harmonic transition-state theory on optB88-vdW//rev-vdW-DF2 gives the reaction Ir(CH2CHCHCH2)(Cp)* → Ir(CH2CHCHCH2)* + (Cp)* on Ir(211) precovered with 7.7 O per nm² (surface cell area 1.82 nm²) (remark: the same calculation in rev-vdW-DF2 missed its lab check on clean surfaces' barriers; the barrier may be too high, as the path starts above the reactants' lowest state; DFT didn't follow the whole path; may be too fast, as any rise to the separated fragments isn't counted) a log10 of the forward rate constant in s⁻¹ at 200 °C of -8.2, a log10 of the forward rate constant in s⁻¹ at 300 °C of -4.7, a log10 of the forward rate constant in s⁻¹ at 400 °C of -2.2 and a log₁₀ of the reaction probability per gas-surface collision at 300 °C, without blocking by the layer of -3.6.
harmonic transition-state theory on r²SCAN+rVV10//rev-vdW-DF2 predicts that the reaction Rh(EtCp)(cod)* → Rh(cyclo[C(CHCH3)CHCHCHCH])(cod)* + H* on Rh(211) precovered with 7.9 NH per nm² (1.78 nm² cell, cod: 1,5-cyclooctadiene) (remark: the same calculation in rev-vdW-DF2 missed its lab check on clean surfaces' barriers; the slab's lower magnetic state isn't used; may be too fast, as any rise to the separated fragments isn't counted) has a log10 of the forward rate constant in s⁻¹ at 200 °C of 5.6, a log10 of the forward rate constant in s⁻¹ at 300 °C of 6.8 and a log10 of the forward rate constant in s⁻¹ at 400 °C of 7.7.
harmonic transition-state theory on r²SCAN+rVV10//rev-vdW-DF2 gives the reaction MoO2(acac)2* → MoO2(CH3C(O)CC(CH3)O)(acac)* + H* on Mo(110) precovered with 9.1 NH per nm² (1.75 nm² cell, acac: acetylacetonate) (remark: the same calculation in rev-vdW-DF2 missed its lab check on clean surfaces' barriers; the layer rearranges into a higher form than its reference, and a lower one may exist; the layer has a lower arrangement that the search missed; may be too fast, as any rise to the separated fragments isn't counted) a log10 of the forward rate constant in s⁻¹ at 200 °C of 5.5, a log10 of the forward rate constant in s⁻¹ at 300 °C of 6.8 and a log10 of the forward rate constant in s⁻¹ at 400 °C of 7.8.
harmonic transition-state theory on optB88-vdW//rev-vdW-DF2 gives the reaction Ru(cymene)(tmm)* + O* → Ru(tmm)* + cyclo[C(CH(CH3)2)CH(O)CHC(CH3)CHCH]* on Ru(0001) precovered with 7.5 O per nm² (1.59 nm² cell, cymene: p-cymene, tmm: trimethylenemethane) (remark: the same calculation in rev-vdW-DF2 missed its lab check on clean surfaces' barriers; only an estimate, as no saddle converged; may be too fast, as any rise to the separated fragments isn't counted) a common logarithm of the rate constant of the forward reaction in s⁻¹ per site, at 200 °C and unit coverages of -13.6, a common logarithm of the rate constant of the forward reaction in s⁻¹ per site, at 300 °C and unit coverages of -8.9 and a common logarithm of the rate constant of the forward reaction in s⁻¹ per site, at 400 °C and unit coverages of -5.7.